When SnHf2TiO8 in P3m1, No. 156 is calculated with MACE-MPA-0+D3(BJ) (machine-learned potential) (remark: doubtful: the cell and its end members may not have kept one structure), the energy relative to the composition-weighted average of SnHf3O8 and SnTi3O8 in their P3m1 forms is -7.674 meV atom⁻¹.